First-principles data

Formula; Symmetry; Theory; Mean atomic volume [Å3/atom]
tetragonal LaAg2GeSb; P4/nmm; PET-OMat-S (machine-learned potential); 23.7